With r²SCAN, we obtain for Ba2Mg3Ge in R-3m a formation energy of -0.23 eV/atom.

With r²SCAN, we obtain for Pt3Cu2Ge in Cmmm a formation energy of -0.28 eV/atom.